With DFT-PBE, we obtain for a two-dimensional crystal of S2Se4Sn3 (remark: doubtful) a CBM effective mass of 0.35 m₀.
With DFT-PBEsol, we obtain for La2ScAlO6 (lanthanum scandium aluminum oxide) in R-3, rhombohedral (remark: doubtful) a CBM effective mass of 2.36 m₀.